DFT results

ωB97M-V/SMD//B3LYP-D4 with no outer waters run on aqueous [Mn(C4H4O6)(H2O)3] complex, octahedral, sextet, ligand bound by 1 alcohol OH and 2 carboxyl O, protonated at alcohol O and coordinated alcohol O; ligand, in any protonation state: L-tartrate finished: min. WBI, Mn–O(ligand carboxyl) = 0.18, max WBI(Mn–O_carboxyl) = 0.19, Wiberg bond order from Mn to the ligand's alcohol OH = 0.12, lowest Mn–H2O bond order (Wiberg) = 0.14, maximum Mn–OH₂ Wiberg bond index = 0.15